Compound	System	Method	Remark	Average length of the stretching bonds [angstrom]
OH-terminated α-cristobalite SiO2(101) with 4.9 single Si-OH groups per nm²	band of the O-H stretch of OH bonded to Si (one mode per cell) at the reacting site before the step O-SiMe3* + AlMe3 → O-AlMe2* + SiMe4 (earlier: SiMe3(NMe2) binds at O-H and loses NMe2 as HNMe2), 1.6 nm² cell	rev-vdW-DF2	-	0.974
aminated m-HfO2(001) (bridging NH2: 3.8 nm⁻², bridging OH: 3.8 nm⁻²)	band of the Hf-O stretch of O bonded to Hf and Mo (mixed with the antisymmetric Hf-N stretch of NH bonded to two Hf and Mo; the higher in wavenumber of 2 such; one mode per cell) at the reacting site after the step N-H* + MoO2Cl2 → N-MoO2Cl* + HCl, 1.1 nm² cell	rev-vdW-DF2	the product may have lower forms	2.214
adsorbate-free Ru(0001)	band of the symmetric N-C stretch of CH3 bonded to N (one mode per cell) at the reacting site before the step SiMe3* → SiMe2* + Me* (earlier: SiMe3(NMe2) dissociates at its bond to NMe2), 1.0 nm² cell	rev-vdW-DF2	-	1.467
clean p(2×2)-reconstructed Si(100) surface with asymmetric dimers	band of the Si-Cl stretch of Cl bonded to Si (one mode per cell) at the reacting site before the step HfCl3* → HfCl2* + Cl* (earlier: HfCl4 dissociates at its bond to Cl), 1.2 nm² cell	rev-vdW-DF2	-	2.095